Formula  Symmetry  System  Method  Result
tetragonal NbO₄Ti  I4̄m2  -  GGA-PBEsol  lattice constant a 3.907 Å; lattice constant c 9.530 Å; density 4.674 g/cm³; mean distance to the nearest neighbour 1.989 Å; shortest distance from Ti to its first shell of neighbours 1.988 Å; longest distance from Ti to its first shell of neighbours 2.008 Å
Nb2SnMoS8  -  sheet, +3.2% uniaxial strain along a shortest lattice vector  GGA-PBE  work function 5.95 eV
In3GaP3Sb  Pm  -0.5% uniaxial strain along [010]  GGA-PBEsol  longest distance from P to its first shell of neighbours 2.647 Å; mean transverse strain 0.134 %
caesium silver antimony chloride double perovskite  Fm3̄m  +5.4% shear strain between [110] and [001]  GGA-PBEsol  mean electron mass 0.35 m_e